{"formula": "rhombohedral gallium indium nitride (GaInN2)", "sg": "R-3m, rhombohedral", "case": "(11-20) facet, 6.3 Å thick film", "xc": "PET-OMAD-S+D3(BJ) (machine-learned potential)", "surface energy γ [J m-2]": 1.99}
{"formula": "PtNi2", "sg": "Immm", "case": "(100) surface, 6.7 Å film", "xc": "SevenNet-l3i5 (machine-learned potential)", "surface energy γ [J m-2]": 2.56}
{"formula": "NiAl5", "sg": "P2/m", "case": "(001) surface, 19.4 Å film", "xc": "r²SCAN+rVV10", "remark": "doubtful: it includes the strain energy of another functional's geometry", "surface energy γ [J m-2]": 1.05}
{"formula": "(010) orthorhombic Zn5S3SeTe surface", "sg": "Imm2, orthorhombic", "case": "3.9 Å thick film", "xc": "DFT (r2SCAN)", "surface energy γ [J m-2]": 0.35}
{"formula": "(110) gamma-titanium monoaluminide surface", "case": "14.0 Å thick film", "xc": "EAM (force field)", "surface energy γ [J m-2]": 1.18}
{"formula": "B19 TiPd", "sg": "Pmma", "case": "(100) surface, 11.5 Å film", "xc": "SevenNet-l3i5 (machine-learned potential)", "surface energy γ [J m-2]": 1.42}
{"formula": "hexagonal yttrium lutetium oxide (YLuO3)", "sg": "P63/mmc, hexagonal", "case": "(11-20) facet, 5.5 Å thick film", "xc": "PET-MAD-S 1.6 (machine-learned potential)", "surface energy γ [J m-2]": 1.55}
{"formula": "orthorhombic cobalt nickel boride (CoNiB)", "sg": "Fmmm, orthorhombic", "case": "(110) facet, 5.3 Å thick film", "xc": "SevenNet-0 (machine-learned potential)", "surface energy γ [J m-2]": 2.29}
{"formula": "rhombohedral lanthanum cobalt germanide (LaCo2Ge)", "sg": "R-3m, rhombohedral", "case": "(11-20) facet, 6.1 Å thick film", "xc": "DFT (r2SCAN)", "surface energy γ [J m-2]": 1.41}
{"formula": "AuAg", "sg": "R-3m", "case": "(11-20) surface, 4.3 Å film", "xc": "vdW-DF", "surface energy γ [J m-2]": 0.95}
{"formula": "(010) orthorhombic W-Mo compound WMo surface", "sg": "Cmmm, orthorhombic", "case": "11.2 Å thick film", "xc": "DFT (PBEsol)", "remark": "doubtful: it includes the strain energy of another functional's geometry", "surface energy γ [J m-2]": 3.35}
{"formula": "(0001) hcp nickel surface", "case": "4.1 Å thick film", "xc": "EAM (force field)", "surface energy γ [J m-2]": 1.43, "lab value": "Ni (Fm-3m): mean surface energy 2.28 J/m² (crystal-vapor)"}
{"formula": "(110) orthorhombic Cu-Al compound CuAl4 surface", "sg": "Immm, orthorhombic", "case": "9.0 Å thick film", "xc": "PW91", "remark": "doubtful: it includes the strain energy of another functional's geometry", "surface energy γ [J m-2]": 0.73}
{"formula": "orthorhombic titanium tungsten oxide (TiWO5)", "sg": "Pmn21, orthorhombic", "case": "(100) facet, 3.8 Å thick film", "xc": "MACE-MPA-0 (machine-learned potential)", "surface energy γ [J m-2]": 0.43}
{"formula": "(11-20) rhombohedral Ni-Al compound Ni2Al5 surface", "sg": "R-3m, rhombohedral", "case": "5.7 Å thick film", "xc": "EAM (force field)", "surface energy γ [J m-2]": 1.37}
{"formula": "(100) θ-aluminum(III) oxide surface", "sg": "C2/m, monoclinic", "case": "17.2 Å thick film", "xc": "rigid-ion Morse (force field)", "surface energy γ [J m-2]": 1.73, "lab value": "Al2O3 (phase not stated): mean surface energy 0.905 J/m² (polycrystal)"}
{"formula": "TiFe", "sg": "Pm-3m", "case": "(110) surface, 4.1 Å film", "xc": "EAM (force field)", "surface energy γ [J m-2]": 1.80}
{"formula": "(010) orthorhombic W-Mo compound W3Mo2 surface", "sg": "Fmmm, orthorhombic", "case": "6.7 Å thick film", "xc": "DFT (PBEsol)", "surface energy γ [J m-2]": 3.45}
{"formula": "(001) tetragonal Au-Sn compound AuSn2 surface", "sg": "I4/mmm, tetragonal", "case": "6.5 Å thick film", "xc": "DFT (LDA)", "surface energy γ [J m-2]": 0.40}
{"formula": "(010) monoclinic Sn2Ge3S2Te3 surface", "sg": "Cm, monoclinic", "case": "8.3 Å thick film", "xc": "PET-MAD-S 1.6 (machine-learned potential)", "surface energy γ [J m-2]": 0.25}
{"formula": "rhombohedral yttrium nickel bismuth antimonide (Y2Ni2BiSb)", "sg": "R3m, rhombohedral", "case": "(11-20) facet, 4.5 Å thick film", "xc": "DFT (LDA)", "remark": "doubtful: it includes the strain energy of another functional's geometry", "surface energy γ [J m-2]": 1.47}
{"formula": "rhombohedral LaCoO3 (lanthanum cobaltate)", "sg": "R-3c, rhombohedral", "case": "(11-20) facet, 10.8 Å thick film", "xc": "DFT (r2SCAN)", "remark": "doubtful: it includes the strain energy of another functional's geometry", "surface energy γ [J m-2]": 1.49}
{"formula": "(001) tetragonal KNa2SbS4 surface", "sg": "I-42m, tetragonal", "case": "11.7 Å thick film", "xc": "DFT (PBE)", "surface energy γ [J m-2]": 0.15}
{"formula": "(11-20) wurtzite magnesium selenide surface", "sg": "P63mc, hexagonal", "case": "4.2 Å thick film", "xc": "PET-OMAD-S (machine-learned potential)", "surface energy γ [J m-2]": 0.41}